[r2SCAN+rVV10] rhombohedral SbSe₂ (R3̄m, #166), 2D slab, 2 layers (remark: doubtful: the result may have an error that comes from the set-up or the analysis): work function Φ = 5.46 eV
[optB86b-vdW] V2MoMn, (110) film, about 8 Å thick, with Fe for the outermost Mn: work function Φ = 4.82 eV
[r2SCAN+SOC] orthorhombic Pd₃Au₂Al(010) surface (Cmmm, #65), 12.4 Å film: work function Φ = 4.92 eV
[r²SCAN] orthorhombic Ti₅Co₆Zn(001) surface (Immm, #71), 6.2 Å film (remark: doubtful): work function Φ = 4.52 eV
[r²SCAN] tetragonal Ir₃Co₄(101) surface (I4/mmm, #139), 7.9 Å film: work function Φ = 4.51 eV
[HSE] Y5Bi4Te (I4/m), (100) surface, 9.8 Å film: work function Φ = 3.48 eV
[HISS] tetragonal Ta₂Ge(101) surface (I4/mcm, #140), 8.0 Å film: work function Φ = 4.00 eV
[GGA-PBEsol] Ca₂PtAs₂, (001) slab, about 10 Å thick (on the ordered crystal's own axes), with Sb for the outermost As: work function Φ = 4.66 eV